Computed values

According to PET-OMat-S (machine-learned potential), tetragonal ZrNb₄Mn₅(101) surface (P4/mmm) (9.0 Å thick film) has a specific surface energy of 2.54 J/m^2.
At the r²SCAN level, monoclinic Au₃O₄(001) surface (P2₁/c) (8.1 Å thick film) shows a specific surface energy of 1.34 J/m^2.
According to HSE06, the (100) surface of W3CrB4 (Imm2) (4.6 Å film) (remark: doubtful: it includes the strain energy of another functional's geometry) has a specific surface energy of 3.59 J/m^2.
At the MACE-MPA-0 (machine-learned potential) level, monoclinic calcium peroxide(010) surface (C2/c) (3.5 Å thick film) shows a specific surface energy of 1.01 J/m^2.
According to r2SCAN+SOC, hexagonal Ti₃Mo₃Ge₂Si(101̄0) surface (P6̄2m) (12.0 Å thick film) (remark: doubtful: it includes the strain energy of another functional's geometry) has a specific surface energy of 2.17 J/m^2.
According to PBEsol, tetragonal V₅MnRu₄(110) surface (P4/mmm) (8.3 Å thick film) has a specific surface energy of 2.76 J/m^2.
According to r²SCAN, the (110) surface of Zr4AuIn3 (P4/mmm) (4.4 Å film) has a specific surface energy of 1.41 J/m^2.
At the r²SCAN level, tetragonal Ba₂Sr₄Bi₃O₂(101) surface (I4/mmm) (14.9 Å thick film) shows a specific surface energy of 0.56 J/m^2.
At the SevenNet-l3i5+D3(BJ) (machine-learned potential) level, monoclinic Ag₂HgSnS₃Te(010) surface (Cm) (8.2 Å thick film) shows a specific surface energy of 0.40 J/m^2.
At the MEAM (force field) level, the (101) surface of Ti3Pd4 (I4/mmm) (9.6 Å film) shows a specific surface energy of 2.57 J/m^2.
At the PBEsol level, monoclinic Ag₃Cd₂BiO₆(010) surface (C2/m) (5.1 Å thick film) shows a specific surface energy of 0.58 J/m^2.
At the PBEsol level, orthorhombic Ni₂Zr₂Ge₃(110) surface (Cmcm) (7.6 Å thick film) shows a specific surface energy of 1.98 J/m^2.
According to PBEsol, tetragonal V₂CoNi₂Si₄(100) surface (I4mm) (3.8 Å thick film) has a specific surface energy of 1.78 J/m^2.
At the r2SCAN+D4 level, the (11-20) surface of Ag3Cu (P-6m2) (5.6 Å film) shows a specific surface energy of 1.33 J/m^2.
At the r²SCAN level, tetragonal Ta₅Mo₄(100) surface (I4/mmm) (19.3 Å thick film) shows a specific surface energy of 3.60 J/m^2.
At the HSE06 level, orthorhombic HfTaW₂Si₂(110) surface (Fmm2) (6.5 Å thick film) (remark: doubtful: it includes the strain energy of another functional's geometry) shows a specific surface energy of 2.46 J/m^2.
According to MS0, tetragonal Cs₂NiH₄(100) surface (I4/mmm) (15.2 Å thick film) (remark: doubtful: it includes the strain energy of another functional's geometry) has a specific surface energy of 0.21 J/m^2.
At the PET-OMat-S (machine-learned potential) level, tetragonal NbNiAl₂(100) surface (I4̄m2) (7.5 Å thick film) shows a specific surface energy of 1.72 J/m^2.
At the MACE-MPA-0 (machine-learned potential) level, the (100) surface of CuAsTe3 (Cmc21) (8.5 Å film) shows a specific surface energy of 0.16 J/m^2.
According to LDA, tetragonal Hf₂NbC₃(001) surface (I4/mmm) (6.8 Å thick film) (remark: doubtful: it includes the strain energy of another functional's geometry) has a specific surface energy of 2.09 J/m^2.
According to PBEsol, the (110) surface of TiRu5Si4 (P4/mmm) (4.2 Å film) has a specific surface energy of 2.24 J/m^2.
According to PBEsol, the (001) surface of Ti2Rh3 (I4/mmm) (7.5 Å film) has a specific surface energy of 1.93 J/m^2.
At the HSE06 level, rhombohedral PtNi₂Si₄(112̄0) surface (R3̄m) (7.3 Å thick film) (remark: doubtful: it includes the strain energy of another functional's geometry) shows a specific surface energy of 1.65 J/m^2.
According to PET-OMat-S (machine-learned potential), the (110) surface of FeCo3Ga2 (P4/mmm) (4.0 Å film) has a specific surface energy of 1.64 J/m^2.
According to SevenNet-l3i5 (machine-learned potential), the (010) surface of W3Mo2 (Fmmm) (8.9 Å film) has a specific surface energy of 2.92 J/m^2.
At the MS1 level, orthorhombic dicopper tin trisulfide(100) surface (Cmc2₁) (17.0 Å thick film) (remark: doubtful: it includes the strain energy of another functional's geometry) shows a specific surface energy of 0.18 J/m^2.
According to r²SCAN, trigonal MgGeSb₂(112̄0) surface (P3m1) (6.6 Å thick film) has a specific surface energy of 0.35 J/m^2.
At the optPBE-vdW level, D019 Fe₃Ge(101̄1) surface (P6₃/mmc) (15.1 Å thick film) (remark: doubtful: it includes the strain energy of another functional's geometry) shows a specific surface energy of 2.06 J/m^2.
According to vdW-DF, orthorhombic Li₂RuSnO₆(100) surface (Pnn2) (7.4 Å thick film) (remark: doubtful: it includes the strain energy of another functional's geometry) has a specific surface energy of 0.79 J/m^2.
According to PBEsol, orthorhombic Mg₂CdS₂Se(010) surface (Cmc2₁) (3.6 Å thick film) has a specific surface energy of 0.40 J/m^2.
According to r²SCAN, rhombohedral SnHgS₂(112̄0) surface (R3̄m) (3.6 Å thick film) has a specific surface energy of 0.18 J/m^2.
According to MACE-MPA-0 (machine-learned potential), monoclinic Pd₅Se(100) surface (C2/m) (7.7 Å thick film) has a specific surface energy of 0.73 J/m^2.